| formula | symmetry | case | theory | result |
|---|---|---|---|---|
| orthorhombic Co1 Mo2 Ru1 Si2 | Pmmm | biaxially strained by +1.2% in the (001) plane | PBE | unit-cell edge length a 3.888 angstrom; unit cell dimension b 4.170 angstrom; length of lattice vector c 5.786 angstrom; density ρ 7.223 g/cm^3; nearest-neighbor distance averaged over all atoms 2.437 angstrom; smallest first-neighbour distance of silicon 2.395 angstrom |
| AlBN2 | P3m1 | - | PBEsol | unit-cell edge length a 2.851 angstrom; length of lattice vector c 4.665 angstrom; density ρ 3.327 g/cm^3; nearest-neighbor distance averaged over all atoms 1.641 angstrom |